First-principles data

| Formula | Space group | Method | Result |
|---|---|---|---|
| Ba3Zn3Ge2 | Cmcm | r2SCAN | formation energy -0.45 eV/atom |
| Ce2Rb3Se6Y | C2/m, #12 | HSE06 | calculated least direct gap 3.21 eV |
| NbVGa2 | P4/mmm | r2SCAN | unscreened plasma energy of free electrons 4.40 eV; least unscreened plasma energy over polarisations 3.55 eV; lowest plasmon 15.84 eV; plasmonic quality −ε1/ε2 at 633 nm 0.35; sunlight absorbed by an opaque piece 40 %; daylight through a 10 nm film 29 % |
| MnWO4 | C2/c | r2SCAN+U+rVV10 | nearest neighbours (W–O) 1.78 Å; nearest neighbours (Mn–O) 2.11 Å |
| Ba2Ga3Si2 | C2/m, #12 | r2SCAN | nearest neighbours (Si–Si) 2.39 Å; nearest neighbours (Ga–Si) 2.55 Å; nearest neighbours (Ba–Si) 3.35 Å |
| BiCl5Hg4Se2 | P21/c, #14 | r2SCAN+rVV10 | energy above hull 0.0 meV/atom; cohesive energy 2.22 eV/atom; density 6.47 g/cm³; formation energy with spin-orbit coupling -0.728 eV/atom |
| Bi4Pd3 | C2/m, #12 | r2SCAN | plasma frequency 4.86 eV; rms Fermi velocity 7.38 ×10⁵ m/s; resistivity times mean free path 16.2 ×10⁻¹⁶ Ω m²; lowest plasma frequency 4.14 eV; highest plasma frequency 5.20 eV; resistivity times mean free path along best axis 14.5 ×10⁻¹⁶ Ω m² |
| CuIrMnS4 | Imma, #74 | r2SCAN | elastic constant (C44) 48.5 GPa; elastic constant (C55) 43.2 GPa; elastic constant (C66) 40.7 GPa |